First-principles data

Task: estimate the PBEsol result for NiGaSe2 [P-4m2].
Answer: softest optical mode frequency at q = 0 (negative if unstable) 75.66 cm-1

Task: estimate the PET-OMAD-S (machine-learned potential) result for Ga2Al5P4As3 [R3m, no. 160] (+1% isotropic strain within the (10-10) plane).
Answer: volume per atom 21.7 Å³ per atom